First-principles data

## trigonal GeSSe (P3m1), (0001)-plane biaxial strain: -0.8%
SevenNet-l3i5+D3(BJ) (machine-learned potential) results
V/N: 20 A^3/atom

## orthorhombic GeSiCSn (Pmm2)
PET-OMat-S (machine-learned potential) results
V/N: 19 A^3/atom

## monoclinic ordered Zr<sub>0.25</sub>Ti<sub>0.75</sub>N (C2/m), +0.75% strain applied along the [001] axis
GGA-PBE results
V/N: 10 A^3/atom

## tetragonal lead tin selenide Pb<sub>4</sub>SnSe<sub>5</sub> (I4/mmm)
PET-MAD-S 1.6 (machine-learned potential) results
V/N: 29 A^3/atom